Computed values

ordered K1.5Rb0.5GeAs2 (Cm) by HSE06 -> calculated bandgap 1.59 eV
Sr2TiAlO6 (Fm-3m) by LDA -> calculated bandgap 0.00 eV
Cr2Tl (I4/mmm) by r2SCAN -> calculated bandgap 0.00 eV
Ti3Co2IrAl6 (Cmmm) by PBEsol (remark: doubtful: it relaxed to a cell whose proportions differ from the given one's by over 8%) -> calculated bandgap 0.00 eV
YScGa2N4 (C2/m) by HSE06 -> calculated bandgap 2.67 eV
pyrochlore La2Hf2O7 (Fd-3m) by DD-RSH-CAM -> calculated bandgap 7.31 eV; vs expt.: La2Hf2O7 (pyrochlore, Fd-3m): optical gap 5.55 eV (film, indirect, annealed at 950 C, transmittance Tauc plot)
LiCdAlS3 (Cm) by TASK -> calculated bandgap 4.03 eV
LiFe2Si (Fm-3m) by HSE06 -> calculated bandgap 0.00 eV